AlB2N2P (Imm2, #44) by PBEsol => cell volume per atom 9.0 Å³/atom
Nb3MoN3 (Immm, #71) by LDA => cell volume per atom 11.2 Å³/atom
Al5PSb4 (I-4), at 3 GPa by HSE06 => theoretical band-gap energy 1.70 eV
RaO (P63/mmc, #194) by MS0 => cell volume per atom 22.3 Å³/atom